DFT results

We ran HSE06 on Bi substituting for P in Cs2Ca2PAs (P4mm) (12.5% Bi) and found that its a is 5.171 Å, its unit cell dimension c is 8.274 Å, its average distance from the dopant site to its 4 nearest neighbors is 3.209 Å and its volume change per atom is 1.909 %.

When rubidium(I) oxide (#166) is calculated with HSE06, the theoretical largest energy gap near the Fermi level is 1.232 eV and the theoretical E_gap (HOMO-LUMO) is 1.232 eV.

We ran PBEsol on the (0 1 0) surface of cadmium monosulfide (#59) (slab thickness = 12.7 Å) and found that its electron affinity is 4.43 eV. In the lab, CdS (P63mc) shows an electron affinity of 4.5 eV (approximate value).

We ran PBEsol on the (0 1 0) surface of BaVSn2F8 (#2) (slab thickness = 16.5 Å) and found that its electron work function is 2.63 eV.

When the (100) surface of VSn2 (I4/mcm) (10.0 Å film) is calculated with PBEsol, the surface energy σ is 1.69 J/m2.

We ran r2SCAN on the (0 0 1) surface of Ag8In (#139) (slab thickness = 4.1 Å) and found that its average nearest-neighbour interatomic distance is 2.852 Å, its slab thickness between the outermost nuclei is 2.260 Å and its separation of the closest pair of atoms is 2.830 Å.

We ran HSE06 on the (0 1 0) surface of TiIr (#63) (slab thickness = 8.2 Å) and found that its theoretical energy band gap is 0.00 eV. Experiment gives bulk TiIr (phase not stated) a band gap of 0 eV (a metal, no gap).

We ran LDA on a neutral vacancy on the tungsten sublattice in V2W (#139) (27-atom supercell, V-rich conditions) (remark: doubtful: it includes the strain energy of another functional's geometry) and found that its ΔEf is 3.70 eV.

We ran WC on RhPt3 (#139) and found that its N(E) within ~0.2 eV of EF is 1.885 states/eV per atom and its mean carrier speed at the Fermi energy is 3.486 10⁵ m/s.

When the (10-10) surface of U2Co3Si (#194) (slab thickness = 4.4 Å) is calculated with rVV10, the net magnetization is 0.55 μB per atom.

When the (0001) surface of Fe4Co3 (#166) (slab thickness = 5.7 Å) is calculated with HSEsol, the electron work function is 4.05 eV.

We ran BEEF-vdW on the (11-20) surface of ordered Cd0.2Hg0.2Zn0.6Te (#160) (slab thickness = 6.6 Å) and found that its ionization potential (IP) is 5.42 eV.